compound & symmetry & case & method & remark & result \\
\hline
Pd₂Mo₃N(001) & P4₁32, no. 213 & t_film = 10.2 Å & TASK & - & density of states within about 0.2 eV of the Fermi level 0.545 states/eV per atom \\
KRhSe2 & R3m & - & DFT-PBEsol & - & elastic constant C13 34.40 GPa; elastic constant C33 76.12 GPa; elastic constant C44 25.19 GPa; Poisson's ratio (Hill average) 0.283 \\
MgPt5As & P4/mmm & Si substituting for As, 1 in 4 & vdW-DF & - & density of states within about 0.4 eV of the Fermi level 0.484 states/eV per atom \\
Ni₂Ti₁₃(110) & P1̄, no. 2 & t_film = 8.3 Å & DFT (LDA) & - & work function 3.58 eV \\
YGeS & I4/mmm, no. 139 & - & DFT-PBEsol & - & lowest optical phonon at the zone centre (negative if imaginary) 72.22 cm⁻¹ \\
AgBrCl & Cm, no. 8 & 2D sheet, 3 layers thick & optB86b-vdW & doubtful & work function 6.40 eV \\
Zn₂Ni₂Co₄C & P4/mmm, no. 123 & - & DFT-PBEsol & - & volume 10.5 Å³/atom \\
CoNi2Al2 & - & (10-11) film, about 9 Å thick (on the ordered crystal's own axes) & DFT-PBEsol & doubtful & spin polarisation near the Fermi level -11.08 % \\
TiBa₂O₄ & P2₁/c, no. 14 & Ga-on-Ti substitution, 1 in every 4 substituted & DFT-PBEsol & - & net spin moment of the cell 1 μB; largest spin moment on one atom 0.499 μB \\
Ti₃Cu₈ & C2/m, no. 12 & - & PET-OMat-S (machine-learned potential) & - & energy of formation -0.06 eV/atom \\
InCu₄Au₄ & I4/m, no. 87 & - & HISS & - & density of states within about 0.2 eV of the Fermi level 0.183 states/eV per atom \\
ordered KTe₀.₅Se₁.₅ & P2₁/c, no. 14 & - & DFT-HSE06 & - & energy of formation -0.80 eV/atom \\